r²SCAN run on Cs4BaSr3Bi4 (I-42m), +0.8% biaxial strain in the (001) plane finished: frequency of the lowest Γ-point optical mode (negative values denote imaginary frequencies) = 24.03 cm-1
r²SCAN run on LiZn2GaCd (I-4m2) finished: frequency of the lowest Γ-point optical mode (negative values denote imaginary frequencies) = 62.69 cm-1
GGA-PBEsol run on Ru4CN2O (P2/m) finished: frequency of the lowest Γ-point optical mode (negative values denote imaginary frequencies) = -334.4 cm-1
HSEsol run on HfTiCu4In2 (P4/mmm) finished: frequency of the lowest Γ-point optical mode (negative values denote imaginary frequencies) = 66.42 cm-1
r²SCAN run on AgCuTlInS4 (I-4), on the lattice of AgCuTlInSe4 finished: frequency of the lowest Γ-point optical mode (negative values denote imaginary frequencies) = 39.10 cm-1
SevenNet-l3i5 (machine-learned potential) run on Na2H6GeO6 (R-3) (remark: doubtful: it relaxed to a cell whose proportions differ from the given one's by over 8%) finished: frequency of the lowest Γ-point optical mode (negative values denote imaginary frequencies) = 125.8 cm-1
HSE run on Mg5Y (Cmmm) finished: frequency of the lowest Γ-point optical mode (negative values denote imaginary frequencies) = 139.0 cm-1
HSE run on Sc3AlSi2 (Immm), +2.25% shear strain between [100] and [010] finished: frequency of the lowest Γ-point optical mode (negative values denote imaginary frequencies) = 155.7 cm-1
GGA-PBEsol run on Co5Pd (P-3m1) finished: frequency of the lowest Γ-point optical mode (negative values denote imaginary frequencies) = 72.53 cm-1
GGA-PBEsol run on MgPd3Ag2 (P-3m1) finished: frequency of the lowest Γ-point optical mode (negative values denote imaginary frequencies) = 89.14 cm-1
GGA-PBEsol run on Cd7Sn (Fm-3m) finished: frequency of the lowest Γ-point optical mode (negative values denote imaginary frequencies) = 39.74 cm-1
HSE run on LuCo4Ga (F-43m) finished: frequency of the lowest Γ-point optical mode (negative values denote imaginary frequencies) = 110.6 cm-1